thermal ALD of Ir on Ir(111) from Ir(CH2CHCHCH2)Cp, then O2, then CH3OH, doses: 10 Pa for 2 s then 100 Pa for 10 s then 100 Pa for 10 s, with 5 s purges; a mean-field microkinetic model on rev-vdW-DF2 (worse than guessing on published processes) (remark: this model missed its lab check; the model has no sink for the precursor's carbon, so any that stays limits growth; no growth of Ir, with solid C favoured; that may be false, as this functional puts deposition too far uphill); net Ir growth per cycle (100 °C) 0.00 atoms/nm²; net Ir growth per cycle (200 °C) 0.00 atoms/nm²